Within DFT (LDA), Cd_Au (next to 7 Ag, 3 Au and 2 Sn) in Ag5 Au5 Sn2 (No. 12) (1 of 15 replaced) is found to have a DOS within ~0.4 eV of EF of 0.287 states/eV per atom.
Within PBEsol+DMFT, the Fe2 Hf3 Si4(010) surface (No. 12) (film 3.9 angstroms in thickness) is found to have a largest paramagnetic-state d-shell local moment at long times of 1.742 μ_B and a maximum instantaneous local moment of a d shell of 2.239 μ_B.
As2 Ga1 Ni7 (No. 139) was studied in DFT (PBEsol), where its bulk modulus K equals 187 GPa.
the Al2 C2 Cr1 V3(11-20) surface (No. 156) (film 4.3 angstroms in thickness) was studied in hybrid DFT (HSE06), where its electron work function equals 4.11 eV.
Neutral Va_Se (site 1 of 5) in ordered Hf0.2Zr0.8Se2 (No. 12) (30-site supercell) was studied in HSE06+D3(BJ), where its calculated width of the largest electronic gap close to EF equals 0.763 eV and its calculated energy of the lowest unoccupied state relative to the highest occupied state equals 0.000 eV.
Within r²SCAN+rVV10, N substituting for O (site 2 of 4) in Ba2CoSi2O7 (C2/c) (1 in 28) (remark: doubtful) is found to have a calculated width of the largest electronic gap close to EF of 0.679 eV.
Within DFT (r2SCAN), a slab model of the (010) surface of Ag1 In5 La6 (roughly 8 Å in thickness, a {110} face of the cubic parent, outermost indium substituted with gallium) is found to have a DOS within ~0.2 eV of EF of 0.934 states/eV per atom.
Within r²SCAN+SOC, the (11-20) surface of In5NP2Sb2 (R3m) (8.4 Å film) (remark: doubtful: it includes the strain energy of another functional's geometry) is found to have a surface energy σ of 0.29 J m-2.
Within PET-OMAD-S (machine-learned potential), Ru_Ta in S2 Ta1 (No. 166) (1 of 8 replaced) (remark: doubtful: it includes the strain energy of another functional's geometry) is found to have a ΔE_sub of 1.51 eV.
Bi1 Br1 Mn1 Se2 (No. 62) was studied in r²SCAN+rVV10 (remark: not the ground state), where its total magnetic moment per atom equals 1.00 μB/atom.
Within hybrid DFT (HSE06), S_Sb in Al1 As3 In3 Sb1 (No. 25) (1 of 4 replaced) is found to have a ΔE_sub of -0.07 eV.
TiAl3-type Pd3In (I4/mmm) was studied in DFT (PBEsol) (remark: doubtful: the average over energy may be far from the value at the Fermi level itself, and can even change the other way), where its DOS within ~0.4 eV of EF equals 0.584 states/eV per atom.